Calculations on La2BiCuSe5 in Cmc2_1, orthorhombic with r2SCAN+rVV10 yield a bulk over shear modulus of 2.20, a longitudinal sound speed of 4.04 km/s, a transverse sound speed of 2.15 km/s, a mean sound speed of 2.40 km/s, a Debye temperature of 244 K and a minimum lattice thermal conductivity of 0.54 W/(m K).
With r2SCAN+U, we obtain for Ba4MnRuO8 in Cmmm, orthorhombic a bulk over shear modulus of 3.14, a longitudinal sound speed of 4.87 km/s, a transverse sound speed of 2.30 km/s, a mean sound speed of 2.59 km/s, a Debye temperature of 310 K and a minimum lattice thermal conductivity of 0.85 W/(m K).
With r²SCAN, we obtain for Ta2Pd3Pt2 in C2/m, monoclinic (remark: metallic, and in good metals electrons carry most of the heat) a bulk over shear modulus of 2.73, a longitudinal sound speed of 4.76 km/s, a transverse sound speed of 2.36 km/s, a mean sound speed of 2.65 km/s, a Debye temperature of 316 K and a minimum lattice thermal conductivity of 0.85 W/(m K).
Calculations on Ti5In2Ga in I4/mmm, tetragonal with r²SCAN (remark: metallic, and in good metals electrons carry most of the heat) yield a bulk over shear modulus of 1.86, a longitudinal sound speed of 5.39 km/s, a transverse sound speed of 3.02 km/s, a mean sound speed of 3.36 km/s, a Debye temperature of 383 K and a minimum lattice thermal conductivity of 0.93 W/(m K).
Calculations on Sn3SbAs2 in Fmm2, orthorhombic with r2SCAN+rVV10 (remark: metallic, and in good metals electrons carry most of the heat) yield a bulk over shear modulus of 1.91, a longitudinal sound speed of 3.79 km/s, a transverse sound speed of 2.11 km/s, a mean sound speed of 2.35 km/s, a Debye temperature of 235 K and a minimum lattice thermal conductivity of 0.50 W/(m K).
Calculations on MgNi2PdN in P4/mmm, tetragonal with r²SCAN (remark: metallic, and in good metals electrons carry most of the heat) yield a bulk over shear modulus of 2.57, a longitudinal sound speed of 5.88 km/s, a transverse sound speed of 2.98 km/s, a mean sound speed of 3.34 km/s, a Debye temperature of 439 K and a minimum lattice thermal conductivity of 1.3 W/(m K).
With r2SCAN+rVV10, we obtain for ZnInAlSe4 in I-4, tetragonal a bulk over shear modulus of 1.81, a longitudinal sound speed of 3.93 km/s, a transverse sound speed of 2.21 km/s, a mean sound speed of 2.46 km/s, a Debye temperature of 250 K and a minimum lattice thermal conductivity of 0.54 W/(m K).
Calculations on MoPt12Al3 in P4/mmm, tetragonal with r²SCAN (remark: metallic, and in good metals electrons carry most of the heat) yield a bulk over shear modulus of 2.60, a longitudinal sound speed of 4.65 km/s, a transverse sound speed of 2.35 km/s, a mean sound speed of 2.63 km/s, a Debye temperature of 318 K and a minimum lattice thermal conductivity of 0.86 W/(m K).
Calculations on Na6WP4 in P6_3mc, hexagonal with r²SCAN yield a bulk over shear modulus of 1.90, a longitudinal sound speed of 4.35 km/s, a transverse sound speed of 2.42 km/s, a mean sound speed of 2.69 km/s, a Debye temperature of 280 K and a minimum lattice thermal conductivity of 0.62 W/(m K).
Calculations on Ca3LaSb3 in P213 with r2SCAN+rVV10 yield a bulk over shear modulus of 1.65, a longitudinal sound speed of 4.18 km/s, a transverse sound speed of 2.42 km/s, a mean sound speed of 2.69 km/s, a Debye temperature of 255 K and a minimum lattice thermal conductivity of 0.51 W/(m K).
With r²SCAN, we obtain for Mg2ZnGa3 in Cm, monoclinic (remark: metallic, and in good metals electrons carry most of the heat) a bulk over shear modulus of 2.16, a longitudinal sound speed of 4.52 km/s, a transverse sound speed of 2.42 km/s, a mean sound speed of 2.70 km/s, a Debye temperature of 306 K and a minimum lattice thermal conductivity of 0.75 W/(m K).
Calculations on Ba2Pd5P in I4mm with r²SCAN (remark: metallic, and in good metals electrons carry most of the heat) yield a bulk over shear modulus of 3.26, a longitudinal sound speed of 3.92 km/s, a transverse sound speed of 1.83 km/s, a mean sound speed of 2.06 km/s, a Debye temperature of 217 K and a minimum lattice thermal conductivity of 0.53 W/(m K).
With r2SCAN+U, we obtain for BiMnTeO6 in P2_1/c, monoclinic a bulk over shear modulus of 2.02, a longitudinal sound speed of 5.23 km/s, a transverse sound speed of 2.86 km/s, a mean sound speed of 3.18 km/s, a Debye temperature of 402 K and a minimum lattice thermal conductivity of 1.1 W/(m K).
Calculations on Zr2BBi in P6_3/mmc, hexagonal with r²SCAN (remark: metallic, and in good metals electrons carry most of the heat) yield a bulk over shear modulus of 1.96, a longitudinal sound speed of 4.74 km/s, a transverse sound speed of 2.61 km/s, a mean sound speed of 2.91 km/s, a Debye temperature of 320 K and a minimum lattice thermal conductivity of 0.76 W/(m K).
With r²SCAN, we obtain for CaRh6Si3As in P-6m2, hexagonal (remark: metallic, and in good metals electrons carry most of the heat) a bulk over shear modulus of 2.30, a longitudinal sound speed of 6.14 km/s, a transverse sound speed of 3.22 km/s, a mean sound speed of 3.60 km/s, a Debye temperature of 438 K and a minimum lattice thermal conductivity of 1.2 W/(m K).
Calculations on KSbP2S6 in P21 with r²SCAN yield a bulk over shear modulus of 1.71, a longitudinal sound speed of 3.13 km/s, a transverse sound speed of 1.79 km/s, a mean sound speed of 1.99 km/s, a Debye temperature of 201 K and a minimum lattice thermal conductivity of 0.43 W/(m K).
With r²SCAN, we obtain for Cu11Ga in Cmmm, orthorhombic (remark: metallic, and in good metals electrons carry most of the heat) a bulk over shear modulus of 2.99, a longitudinal sound speed of 5.01 km/s, a transverse sound speed of 2.41 km/s, a mean sound speed of 2.71 km/s, a Debye temperature of 355 K and a minimum lattice thermal conductivity of 1.1 W/(m K).
As measured, Zn2SiO4 (willemite, R-3) has a Debye temperature of 815 K (298 K, calorimetric, effective value from heat capacity at room temperature). Calculations on Zn2SiO4-III in Pnma with r²SCAN yield a bulk over shear modulus of 2.30, a longitudinal sound speed of 5.68 km/s, a transverse sound speed of 2.98 km/s, a mean sound speed of 3.33 km/s, a Debye temperature of 429 K and a minimum lattice thermal conductivity of 1.2 W/(m K).
With r²SCAN, we obtain for Y3ScC2S2 in P3m1, trigonal a bulk over shear modulus of 1.45, a longitudinal sound speed of 6.97 km/s, a transverse sound speed of 4.17 km/s, a mean sound speed of 4.62 km/s, a Debye temperature of 522 K and a minimum lattice thermal conductivity of 1.2 W/(m K).
Calculations on Y2NiRuAl4 in Amm2 with r²SCAN (remark: metallic, and in good metals electrons carry most of the heat) yield a bulk over shear modulus of 1.85, a longitudinal sound speed of 5.67 km/s, a transverse sound speed of 3.18 km/s, a mean sound speed of 3.54 km/s, a Debye temperature of 400 K and a minimum lattice thermal conductivity of 0.96 W/(m K).
Calculations on Sr2ErReO6 in Fm-3m, cubic with r²SCAN yield a bulk over shear modulus of 2.45, a longitudinal sound speed of 5.81 km/s, a transverse sound speed of 2.99 km/s, a mean sound speed of 3.35 km/s, a Debye temperature of 414 K and a minimum lattice thermal conductivity of 1.1 W/(m K).
With r²SCAN, we obtain for PdPtS2 in Pmmm a bulk over shear modulus of 4.43, a longitudinal sound speed of 4.49 km/s, a transverse sound speed of 1.87 km/s, a mean sound speed of 2.12 km/s, a Debye temperature of 237 K and a minimum lattice thermal conductivity of 0.65 W/(m K).
With r²SCAN, we obtain for Ba2PdAu in P21/m (remark: metallic, and in good metals electrons carry most of the heat) a bulk over shear modulus of 2.25, a longitudinal sound speed of 2.67 km/s, a transverse sound speed of 1.41 km/s, a mean sound speed of 1.57 km/s, a Debye temperature of 147 K and a minimum lattice thermal conductivity of 0.30 W/(m K).
Calculations on Bi2CoRhO6 in P2_1/c, monoclinic with r2SCAN+U yield a bulk over shear modulus of 2.12, a longitudinal sound speed of 4.57 km/s, a transverse sound speed of 2.46 km/s, a mean sound speed of 2.74 km/s, a Debye temperature of 354 K and a minimum lattice thermal conductivity of 0.99 W/(m K).